Q: What does SCAN+rVV10 give for Zn$_\text{Cd}$ in wurtz-stannite Ag$_2$CdSiS$_4$ (1 in 4) (remark: doubtful: it includes the strain energy of another functional's geometry)?
A: The substitution energy is -0.20 eV.

Q: What does r2SCAN give for Te substituting for Nb (6-fold site) in Ba5Nb4O15 (P-3m1) (1 in 4)?
A: The net spin moment of the cell is 1 μB and the largest spin moment on one atom is 0.166 μB.

Task: estimate the PET-OMat-S (machine-learned potential) result for Pd4 Sc5 Zn1 (P4/mmm, tetragonal).
Answer: volume 18.4 Å³/atom

Task: estimate the LDA result for Cd$_\text{Co}$ in Co1 Si1 Ti1 (P$\bar{6}$2m, hexagonal) (1 in 9) (remark: doubtful: it includes the strain energy of another functional's geometry).
Answer: substitution energy 2.30 eV

Q: What does HSE06 give for Ba4GeTeI2 (P2/m)?
A: The calculated band gap is 0.60 eV.

Q: What does r2SCAN give for neutral Va$_\text{Nb}$ in Cu1 Nb2 Sn1 (P4/mmm, tetragonal) (32-atom cell, from the pure elements)?
A: The formation energy is 1.38 eV.

Q: What does HISS give for Ag1 Au1 Cr2 Pd4 (I4/mmm, tetragonal) (remark: doubtful: the cells may be in different spin or electronic states, so their differences needn't come from the stated change)?
A: The net magnetic moment is 0.99 μB/atom.

Task: estimate the PBEsol result for Cr4 Mo2 Ta1 V1 (P$\bar{4}$m2, tetragonal).
Answer: density of states within about 0.4 eV of the Fermi level 0.625 states/eV per atom

Task: estimate the HSE12s result for Zn substituting for Al (next to 12 Al) in NiAl7 (Fm-3m) (1 in 28).
Answer: density of states within about 0.4 eV of the Fermi level 0.369 states/eV per atom

Task: estimate the PBEsol result for L10 TaIr.
Answer: density of states within about 0.2 eV of the Fermi level 0.720 states/eV per atom, mean Fermi velocity 6.494 10⁵ m/s, shear modulus (Hill average) 121.3 GPa, Young's modulus (Hill average) 320.5 GPa, elastic constant C11 491.0 GPa and elastic constant C12 167.1 GPa

Task: estimate the HISS result for a (001) slab of In5 Ir2 (about 11 Å thick).
Answer: density of states within about 0.2 eV of the Fermi level 0.279 states/eV per atom

Task: estimate the r2SCAN result for Au12 Cu3 Zn1 (P4/mmm, tetragonal) (remark: doubtful).
Answer: density of states within about 0.4 eV of the Fermi level 0.309 states/eV per atom

Q: What does LDA give for Ca1 O6 Sr1 (C2, monoclinic)?
A: The calculated band gap is 2.26 eV.

Q: What does r2SCAN+SOC give for the Cl1 N2 Sr2(010) surface (C2/c, monoclinic) (6.1 Å film) (remark: doubtful: it includes the strain energy of another functional's geometry)?
A: The surface energy is 0.71 J/m2.

Q: What does PBEsol give for Ga6 La1 Pt4 (P$\bar{6}$m2, hexagonal)?
A: The density of states within about 0.4 eV of the Fermi level is 0.368 states/eV per atom.

Task: estimate the HSE06 result for Ag2SO3 (P21/c).
Answer: calculated widest gap near the Fermi level 3.758 eV and calculated gap between filled and empty levels 3.758 eV
Experiment gives it an optical gap of 3.31 eV (powder, UV-vis diffuse reflectance).